First-principles data

Hf3Zr3RuBi2 in P-62m, #189; LDA; formation energy -0.40 eV per atom
SiSn in P3m1; PBEsol; volume 26.9 Å³ per atom
ordered LiTa0.75Nb0.25O3 in Im-3m, #229; SevenNet-0 (machine-learned potential); bulk modulus 195 GPa
YGaBr6 in Fm-3m, #225; SevenNet-0 (machine-learned potential) (remark: without LO-TO splitting); highest zone-center phonon frequency 209 cm⁻¹
YLuTi2O7 in C2, #5; LDA (remark: doubtful: it includes the strain energy of another functional's geometry); formation energy -3.67 eV per atom
RuNi3SiGe in P-6m2, #187; PBEsol; density of states within about 0.2 eV of the Fermi level 0.627 states/eV per atom
C6H22F4N2Sn in P-1, #2; PET-MAD-S 1.6+D3(BJ) (machine-learned potential); bulk modulus 10 GPa
ordered Ga0.5Al0.5Se0.875S0.125 in P3m1, #156, under 1.5 GPa pressure; HSE06+D3; computed band gap 1.68 eV
ordered ZnSiAs0.5PSb0.5 in P1, #1; PET-MAD-S 1.6 (machine-learned potential) (remark: without LO-TO splitting); highest zone-center phonon frequency 449 cm⁻¹
MnMoS4Cl in P4/nmm, #129; r2SCAN+rVV10; bulk modulus 29 GPa
Co2NiSn in P4/mmm, #123, lattice fixed to that of Co2NiGa; PBEsol (remark: without LO-TO splitting); highest zone-center phonon frequency 336 cm⁻¹
Li3AgI4 in Fmm2; HSE06; volume 33.6 Å³ per atom
ZrCuGe in I4/mmm, #139; PET-OMat-S (machine-learned potential); bulk modulus 126 GPa
CdNiO2 in Pmmm, #47, lattice fixed to that of MgNiO2; WC; density of states within about 0.4 eV of the Fermi level 0.277 states/eV per atom; largest spin moment on one atom 1.304 μB
La2SiO5 in C2/c, #15, +3% biaxial strain in (001), no Poisson relaxation; r2SCAN+SOC (remark: doubtful); hole mass (harmonic mean over directions) 2.556 m_e
AgCu8 in P-31m, #162, -0.5% uniaxial strain parallel to [1-100]; PBEsol; energy relative to the unstrained cell 0.224 meV/atom; uniaxial stress, positive in tension -0.929 GPa
ordered AlP0.2Sb0.8 in R3m, #160, +1.5% (0001) biaxial strain; PBEsol; computed band gap 0.22 eV
C12H12S4 in P2_1/c, #14, under 6 GPa pressure; r2SCAN+D3(BJ) (remark: without LO-TO splitting); highest zone-center phonon frequency 3156 cm⁻¹
HBr phase III in Cmc2_1, #36, -2.4% (001) biaxial strain; MACE-MPA-0+D3(BJ) (machine-learned potential); energy relative to the unstrained cell 0.512 meV/atom; mean in-plane stress, positive in tension -0.157 GPa
GeSb2Te4, two-dimensional (2D) nanosheet, uniaxial Δa/a0 = +1%, with a the shortest lattice vector; HSE06@PBE; computed smallest direct gap 0.753 eV
Sr2AgBi in Fm-3m, #225; r2SCAN; lattice constant a 8.024 Å; density 6.326 g/cm³; mean distance to the nearest neighbour 3.475 Å
Ti3AuIn2 in P4/mmm, -1.5% biaxial strain in the (001) plane; rMS-RPBEl; density of states within about 0.2 eV of the Fermi level 0.892 states/eV per atom; mean in-plane stress, positive in tension -2.532 GPa
Nb17O47 in P2/m; MACE-MPA-0 (machine-learned potential); volume 15.2 Å³ per atom
Pd5Ni7 in Cmmm; MACE-MPA-0 (machine-learned potential); volume 13.0 Å³ per atom